Computed values

Q: What does r2SCAN give for chalcopyrite MgSiSb2?
A: The theoretical smallest direct gap is 1.243 eV.